Computed values

Crystal & Space group & System & Theory & Remark & Result \\
\hline
O$_3$* on bixbyite In$_2$O$_3$(111) fluorinated with 3.4 bridging F per nm² & - & not dissociated, surface concentration 0.56E14 cm-2 & r²SCAN+rVV10 & - & d$_{min}$(O_ads-In_surf) 2.36 Å; largest change in O-O bond length on adsorption 0.048 Å \\
AlN (wurtzite), Lu content 16.7% of cation sites & - & (0001) film, -3% epitaxial strain, one Al$_{40}$Lu$_8$N$_{48}$ SQS supercell & DFT-LDA & not checked against measurements & low-frequency dielectric constant for E ⊥ c, clamped cell 8.69; static relative permittivity ε$_r$ along c at constant strain 10.18 \\
polar o-phase (Pca21) Hf$_{0.5}$Zr$_{0.5}$O$_2$ (111) film with 5 layers of metal ions and vacuum on both sides & - & P ∥ c, alternating Hf/Zr planes, 1×2 cell, 3 OH⁻ (+ face) and 3 H⁺ (− face) adsorbed per 91 Å² & r²SCAN+rVV10 & not checked against measurements & interplanar spacing of cation planes 1 and 2, indexed from the surface the polarization points toward 2.919 Å; interplanar spacing of cation planes 2 and 3, indexed from the surface the polarization points toward 2.913 Å; interplanar spacing of cation planes 3 and 4, indexed from the surface the polarization points toward 2.938 Å; interplanar spacing of cation planes 4 and 5, indexed from the surface the polarization points toward 2.939 Å \\
a-InGaZnO (In:Ga:Zn = 4:2:3) & - & In atom (with a share of the trapped electrons; neighbours O at 2.06, 2.11, 2.22 and 2.36 Å; nearest metal In at 2.72 Å; 3.79 Å from the defect) at interstitial H (charge -1; as a hydroxyl; nearest metals Zn at 2.4 Å, Ga at 2.5 Å, Zn at 3.0 Å, In at 3.2 Å and Ga at 3.3 Å) & LAK on r²SCAN geometries & such values missed their lab check, which had only other elements; a learned potential made the glass; it may ionize in a larger cell; metals trap two of the electrons, and in HSE06 such forms are almost never as stable as charge +1; includes a lasting rearrangement of the glass & ¹¹⁵In nuclear quadrupole coupling constant (C_Q) -213 MHz; η (EFG) 0.82 \\
wurtzite AlN with Zn on 16.7% of the cation sites and V on 8.33% of the cation sites & - & stress-free, one quasi-random Al36Zn8V4N48 cell & r2SCAN meta-GGA & the gap is narrow, which makes responses unsure & low-frequency dielectric constant for E ⊥ c, clamped cell 9.73; static relative permittivity ε$_r$ along c at constant strain 11.60 \\
HfSiO4 & I41/amd & vacancy of Hf, charge +1, spin 1/2, about C1 symmetry, nucleus: O with 1 Si at 1.70 Å and 1 Hf at 2.34 Å, with the most spin & HSE06 hybrid DFT & the state is in doubt & principal component of A(¹⁷O) with the smallest absolute value 86.0 MHz; ¹⁷O HFC principal value A$_{ii}$ (second largest in magnitude) 89.4 MHz; oxygen-17 hyperfine interaction tensor eigenvalue farthest from zero -303 MHz; core-polarization contribution to the ¹⁷O isotropic hyperfine coupling constant 110 MHz \\
short-circuited thin-film capacitor of (001)-oriented P4mm PbTiO$_3$ contacted by the SrO planes of two SrRuO$_3$(001) electrodes & - & 17-cation-layer film, TiO$_2$ termination, SrRuO$_3$ (cubic perovskite) strained to the film lattice, abrupt monodomain model & r²SCAN+rVV10 & the same calculation in HSE06 missed its lab check; sensitive to spin; carriers spilled into the film in r2SCAN+rVV10, so barriers and fields reflect a pinned band edge, not the interface & E$_C$ − E$_F$ at the interface that the polarisation points away from 1.47 eV; electron Schottky barrier height with polarization pointing toward the interface 0.00 eV; E$_F$ − E$_V$ at the interface that the polarisation points away from 0.46 eV; p-type SBH (polarization into the interface) 1.93 eV \\
MoBr$_4$* dissociation to MoBr$_3$* + Br* at the (321) surface of molybdenum & - & - & rev-vdW-DF2 & this method missed its lab check; it probably has a faster way to split; further bonds break past the saddle & barrier height from the adsorbed reactant to the transition state 0.03 eV; transition-state energy referenced to the vapor-phase reactant -6.55 eV \\
3C-SiC & - & Si vacancy adjacent to an O atom occupying a C lattice site, 3C polytype, charge 0, spin 1, about C3v symmetry, nucleus: Si with 4 C at 1.83 to 1.91 Å, 1.83 Å from the atom with the most spin, mean of 6 alike & PBEsol on HSE06 geometries & - & atomic spin population (Voronoi partitioning) 0.014 electrons \\
the gas-phase dissociative electron attachment e⁻ + B(NH2)3 → B(NH2)2⁻ + NH2 & - & - & CCSD(T)//ωB97X-D3(BJ) & not checked against measurements & thermochemical threshold at 0 K 5.17 eV \\
Cl-terminated Ge(111) (one Cl per surface Ge atom) & - & etch step (*Ge)3GeCl + H2O(g) → (*Ge)2GeCl(OH) + *GeH (H2O breaking the Ge-Ge back bond), 1.25 nm² surface cell & transition-state theory on rev-vdW-DF2//r²SCAN+rVV10 & r2SCAN+rVV10 missed its lab check on barriers & log10 of the forward rate per vacant site (s⁻¹) from the gas at a reactant partial pressure of 1 Torr and 25 °C -31.2; log10 of the forward rate per vacant site (s⁻¹) from the gas at a reactant partial pressure of 1 Torr and 250 °C -17.0; log10 of the forward rate per vacant site (s⁻¹) from the gas at a reactant partial pressure of 1 Torr and 600 °C -9.3; log10(k/s⁻¹) for barrier crossing from the adsorbed state at 25 °C -24.9 \\
polar orthorhombic ZrO$_2$ (space group Pca2_1) with 12.5% of the cations replaced by La and 12.5% by Nb & - & no applied stress, one SQS realization with cell contents Zr$_{24}$La$_4$Nb$_4$O$_{64}$ & DFT-LDA & not checked against measurements & ε$_∞$ (mean) 5.64 \\